Computed values

ScMn4Al8 (I4/mmm), (001) surface / r2SCAN / surface formation energy: 1.73 J/m^2
Cd2HgSeTe2 (I-4m2) / r2SCAN+rVV10 / heat of formation: -0.45 eV atom⁻¹
CsFeMo2O8 (P-3m1) / r2SCAN+U / E_f(V_O) at the surface: 3.25 eV
Er3Ga4Zn7(001) surface (C2/m) / r2SCAN / surface formation energy: 1.24 J/m^2
BiCsMgSe3 (Cmcm) / r2SCAN+rVV10 / heat of formation: -1.09 eV atom⁻¹
CuDy2Ni2(011) surface (Immm), nonmagnetic calculation / r2SCAN / surface formation energy: 1.38 J/m^2
NaPrSe2 (R-3m), Cu_i / r2SCAN+rVV10 (remark: 4f moments left out) / total magnetic moment of the cell with one extra Cu atom relative to the pristine cell: 0.00 μB
CsRbSe (P4/nmm) / r2SCAN+rVV10 / compression modulus: 16 GPa
B3Co10Ge (Fm-3m) / r2SCAN (remark: with most of the surface rearranged) / elongation of the Wulff shape: 1 / flatness of the Wulff polyhedron: 1 / fractional area of the dominant set of symmetry-equivalent faces on the Wulff polyhedron: 42 % / mean specific surface energy of the Wulff polyhedron: 2.281 J/m^2 / formation energy ΔEf for a 5 nm crystallite: 0.097 eV atom⁻¹ / sphericity (Wulff construction): 0.97
Ca2Mg2Zn15(0001) surface (R-3m) / RPBE (remark: relaxed again to a volume 9% larger than its try's) / RPBE adsorption energy of N: -0.13 eV
Mo5O8Sr (P2_1/c) / HSE06 / net spin moment: 0.00 Bohr magnetons per atom
BaP2 (P21/c) / r2SCAN / net spin moment: 0.00 Bohr magnetons per atom